DFT results

Crystal & Symmetry & System & Method & Remark & Result \\
\hline
MgO & #72 & S$_{O}$ defect (site 1 of 3), on 1 of 24 sublattice sites & HSE06 & doubtful: it includes the strain energy of another functional's geometry & substitution energy E$_{sub}$ 4.60 eV \\
CrFe2Rh3 & Cmmm & (010) surface, 16.8 Å film & r2SCAN & doubtful & N(E) within ~0.2 eV of E$_{F}$ 0.960 states/eV per atom; spin polarization near the Fermi level -23.87 %; maximum atom-resolved spin moment 3.364 μB \\
CRhV$_{2}$ & #160 & (11$\bar{2}$0) facet, film 5.7 angstroms in thickness & PBEsol & - & theoretical bandgap energy 0.00 eV \\
WMo3Cu2Al10 & Cmmm & neutral W-on-Mo antisite (next to 12 Al), 32-atom cell, from the pure elements & PET-OMat-S (machine-learned potential) & - & formation energy 0.57 eV \\
F$_{6}$PdSr & #166 & (11$\bar{2}$0) facet, film 7.3 angstroms in thickness & PBEsol & - & IP 8.49 eV \\
As$_{2}$GeTe$_{4}$ & #166 & freestanding sheet, number of layers: 2 & r2SCAN & - & IP 4.79 eV \\
Au$_{9}$BiGa$_{2}$ & #191 & Zn$_{Ga}$ defect, on 1 of 6 sublattice sites & r2SCAN+D3(BJ)-ATM & - & N(E) within ~0.4 eV of E$_{F}$ 0.278 states/eV per atom \\
Br$_{3}$FrSn & #221 & - & r2SCAN & - & heat of formation -1.45 eV per atom \\
CdHg$_{2}$SeTe$_{2}$ & #36 & (100) facet, film 20.2 angstroms in thickness & HSE06 & doubtful: it includes the strain energy of another functional's geometry & specific surface energy 0.11 J/m^2 \\
AgIn$_{3}$Ti$_{4}$ & #69 & Zn$_{In}$ defect (next to 4 Ag and 8 Ti), on 1 of 12 sublattice sites & r2SCAN+SOC & doubtful: it includes the strain energy of another functional's geometry & substitution energy E$_{sub}$ 0.43 eV \\
Pb5Sn3SeTe7 & Cm & - & r2SCAN & - & a 7.870 angstrom; b lattice parameter 4.543 angstrom; c-axis lattice parameter 29.83 angstrom \\
antiperovskite Cu$_{3}$NPd & - & C$_{N}$ defect, on 1 of 8 sublattice sites & r2SCAN+rVV10 & - & N(E) within ~0.4 eV of E$_{F}$ 0.131 states/eV per atom \\